Computed values

harmonic transition-state theory on RPBE//rev-vdW-DF2 run on dissociation of adsorbed IrCl(CO)₃ to adsorbed IrCl(CO)₂ and CO on the Ir(111) surface with CH₃ preadsorbed at a coverage of 5.8 nm⁻², simulation cell of 1.03 nm² in the surface plane (remark: an adsorbed state may be short-lived; the saddle has no imaginary mode on a rigid slab; the layer rearranges into a higher form than its reference, and a lower one may exist; may be too fast, as any rise to the separated fragments isn't counted; the reactant is unbound in this method, so this means little) finished: log10 of the forward rate constant in s⁻¹ (200 °C) = 9.2, log10 of the forward rate constant in s⁻¹ (300 °C) = 9.8, log10 of the forward rate constant in s⁻¹ (400 °C) = 10.3
HSE06 ΔSCF on r²SCAN+rVV10 geometries run on amorphous Al₂O₃ with 7.2 F atoms/nm², Cl atom (bonded to Ta, and to Al of the surface; Cl-Ta 2.72 Å, Cl-surface Al 2.31 Å) of intact adsorbed TaCl5, at a coverage of 0.90/nm² (remark: not checked against measurements; one small patch, and a learned potential made the glass; the surface is metastable, as it has a lower form; a bond of the surface opens) finished: core-level Cl 2p3/2 binding-energy shift (relative to Cl bonded to Ta in gaseous TaCl5, a mean over 5 such atoms) = -0.65 eV